Computed values

* Sr2Pd3Sn4Bi (P-4m2): r2SCAN Bi 6s orbital occupancy per atom 1.8, bismuth 6s band centre (filled states only, Fermi level at zero) -11.41 eV, Bi 6p orbital occupancy per atom 3.2, bismuth 6p band centre (filled states only, Fermi level at zero) -3.89 eV
* K2Pu2HfSe6 (C2/m): r²SCAN+rVV10 Se 4p orbital occupancy per atom 4.6, barycentre of the filled part of the Se 4p band referenced to the valence band edge E_v -2.53 eV
* Os2OF8 (C2/m): r²SCAN+rVV10 Os 5d orbital occupancy per atom 5.1, barycentre of the filled part of the Os 5d band referenced to the valence band edge E_v -4.42 eV, O 2p orbital occupancy per atom 4.6, barycentre of the filled part of the O 2p band referenced to the valence band edge E_v -5.61 eV, F 2p orbital occupancy per atom 5.5, barycentre of the filled part of the F 2p band referenced to the valence band edge E_v -4.31 eV
* Hf-Ti-In compound Hf3Ti2In3 (P63/mcm): r2SCAN Hf 5d orbital occupancy per atom 3.0, hafnium 5d band centre (filled states only, Fermi level at zero) -1.47 eV, Ti 3d orbital occupancy per atom 2.8, titanium 3d band centre (filled states only, Fermi level at zero) -1.15 eV, In 5s orbital occupancy per atom 1.1, indium 5s band centre (filled states only, Fermi level at zero) -5.97 eV